Calculated properties

According to HSE06 ΔSCF, a Zr atom (bonded to 6 O at 2.03 to 2.29 Å and 1 H at 2.15 Å; bonded to the added H; 1.1 Å into the orthorhombic Hf0.5Zr0.5O2 from the interface) at interstitial H (charge -1; 0.4 Å into the amorphous SiO2 from the interface) in a stack of orthorhombic Hf0.5Zr0.5O2(100) on amorphous SiO2 (remark: atoms' shifts narrowly missed their lab check; one small model of the interface; the alloy is an ordered stand-in) has a core-level Zr 3d binding-energy shift (relative to the mean line inside the orthorhombic Hf0.5Zr0.5O2 without the defect) of -0.25 eV.
At the HSE06 ΔSCF on r2SCAN geometries level, a vacancy of Zr in HfZrO4 in Pc (polar orthorhombic phase, Hf and Zr in alternate (001) planes, charge -2, atom: Zr with 6 O at 2.00 to 2.27 Å, 3.8 Å from the defect) (remark: such values missed their lab check, which had only other elements) shows a Zr 3d core-level shift relative to the perfect crystal of -0.18 eV.